{"formula": "bare (0001)-oriented ruthenium surface", "case": "surface Ru atom (bonded to H and 9 Ru, and to 2 C of the adsorbate; 0.1 Å above the adsorbate-free surface's top heavy atom) beside intact adsorbed acetylacetone (enol), coverage 0.99 per nm²", "xc": "RPBE ΔSCF on r²SCAN+rVV10 geometries", "remark": "its lab check passed, but had no case like this", "Ru 3d5/2 binding energy (referenced to the Fermi level, calibrated to one measured line) [eV]": 279.71, "XPS chemical shift of Ru 3d5/2 from the substrate component [eV]": -0.28}